Simulation summary

With r2SCAN, we obtain for the (103) surface plane of As<sub>2</sub>Ba<sub>3</sub>Cr<sub>2</sub>O<sub>5</sub>Sc<sub>2</sub> (space group I4/mmm, tetragonal) (outermost layer a half layer of Ba, subsurface As) a mean in-plane tensile surface stress of 0.8 N/m.

Calculations on a random alloy of Ni0.25Ca0.75Nb2O6 (space group Pbcn) with r²SCAN+U yield an enthalpy of formation of -3.07 eV atom⁻¹.

Calculations on the (101) surface of Mg2Ir2Ge (space group Immm) (ending in half a plane of Ge over Mg) with r2SCAN yield a WF of 4.13 eV.

Calculations on an oxygen interstitial (O<sub>i</sub>) in GeO<sub>4</sub>Sr<sub>2</sub> (space group P2<sub>1</sub>/c, monoclinic) with HSE06 yield a (2+/+) double donor level above the valence band of 0.59 eV, a (2+/+) double donor level below the conduction band of 4.93 eV, a (+/0) donor level above the valence band of 1.14 eV, a (+/0) donor level below the conduction band of 4.38 eV, a (0/2-) transition level above the valence band of 2.74 eV and a (0/2-) transition level below the conduction band of 2.79 eV.

Calculations on the (10-10) surface plane of C<sub>6</sub>CoDyN<sub>6</sub> (space group P6<sub>3</sub>/mmc, hexagonal) (outermost layer 2 N, subsurface Dy, from the bulk band edges) with r2SCAN (remark: 4f levels left out) yield an IP of 7.74 eV.

Calculations on Mo on Bi's site in Bi10Mo3O24 (space group C2) (site 4c at 0.24 0.48 0.81) with DD-RSH-CAM (remark: From another starting structure this defect rearranged the whole cell, so a lower form exists, its energies are upper limits, and its levels may be wrong) yield a (3+/2+) triple donor level above the valence band of 2.91 eV, a (3+/2+) triple donor level below the conduction band of 1.66 eV, a (2+/0) transition level above the valence band of 3.03 eV, a (2+/0) transition level below the conduction band of 1.55 eV, a (0/-) acceptor level above the valence band of 3.58 eV and a (0/-) acceptor level below the conduction band of 1.00 eV.

With r2SCAN, we obtain for the (010) surface of Ba2RhPdIn6 (space group Immm) (ending in 2 In over Ba2RhPdIn2) a WF of 3.64 eV.

With r2SCAN, we obtain for the (101) surface plane of AuSi<sub>3</sub>Sr (space group I4mm, tetragonal) (outermost layer Sr, subsurface Si) a WF of 2.16 eV.

Calculations on the (100) surface plane of FeGa<sub>3</sub> (space group P4<sub>2</sub>/mnm, tetragonal) (outermost layer a half layer of Ga, subsurface FeGa<sub>2</sub>) with r2SCAN yield a surface energy σ of 1.65 J m-2.

Calculations on a nitrogen–vacancy defect pair (N<sub>O</sub>–V<sub>O</sub>) in cubic In<sub>2</sub>O<sub>3</sub> with HSE06 (remark: the host may rearrange around N_O–v_O(+4)) yield a metastable (5+/4+) transition level above the valence band of 0.31 eV, a metastable (5+/4+) transition level below the conduction band of 2.30 eV, a metastable (4+/3+) transition level above the valence band of 1.01 eV and a metastable (4+/3+) transition level below the conduction band of 1.59 eV.

With HSE06, we obtain for Ga on Sn's site next to N on O's site in rutile SnO2 (space group P42/mnm) a metastable (2+/+) double donor level above the valence band of 1.78 eV, a metastable (2+/+) double donor level below the conduction band of 1.07 eV, a metastable (+/0) donor level above the valence band of 1.97 eV, a metastable (+/0) donor level below the conduction band of 0.87 eV, a metastable (0/-) acceptor level above the valence band of 1.16 eV and a metastable (0/-) acceptor level below the conduction band of 1.68 eV.

Calculations on tungsten incorporated on the silicon sublattice (W<sub>Si</sub>) in 3C-CSi (space group F-43m, cubic) with HSE06 yield a ZPL (e⁻ capture at q = +2) of 1.12 eV, a relaxation energy for electron capture in charge state +2 of 0.35 eV, an average phonon energy for electron capture in charge state +2 of 102 meV, a lower bound to the Huang-Rhys S factor for electron capture at a centre in charge state +2 of 3.4, a classical electron capture barrier ΔE<sub>b</sub> (initial charge +2) of 0.43 eV and a PL peak position for radiative electron capture by the +2 charge state of 0.77 eV.

With r²SCAN+rVV10, we obtain for the (101) surface plane of C<sub>8</sub>H<sub>8</sub>DyNO<sub>9</sub> (space group P-1, triclinic) (outermost layer O, subsurface O and H, from the bulk band edges) (remark: 4f levels left out) a CBM depth below vacuum of 3.11 eV.

With r²SCAN with HSE06 band edges, we obtain for silicon incorporated on the nitrogen sublattice (Si<sub>N</sub>) in Mo<sub>2</sub>N<sub>7</sub>Sr<sub>5</sub> (space group P-1, triclinic) (most favourable growth environment for this defect, position 2i, (x, y, z) = (0.03, 0.55, 0.82)) a defect formation energy with E<sub>F</sub> halfway between the VBM and CBM of 2.70 eV.

Calculations on lanthanum incorporated on the cadmium sublattice (La<sub>Cd</sub>) in wurtzite CdSe with DD-RSH-CAM (remark: further charges may be stable) yield a (+/0) donor level above the valence band of 2.09 eV and a (+/0) donor level below the conduction band of 0.02 eV.

With HSE06, we obtain for the (110) surface of Mg4Se3S (space group Pmn21) (ending in MgSe over MgSe and MgSe, from the bulk band edges) an IP of 6.91 eV.